Simulation summary

Task: estimate the rev-vdW-DF2 result for chd adsorbed on Ru(0001) precovered with 5.9 CH3 per nm² (1.02 nm² cell, chd: 1,3-cyclohexadiene).
Answer: minimum bond length from adsorbed-species carbon to surface ruthenium 2.18 Å, minimum bond length from adsorbed-species hydrogen to surface ruthenium 1.91 Å, d_max(C-C) within the adsorbate 1.52 Å and adsorbate C–H bond length 1.15 Å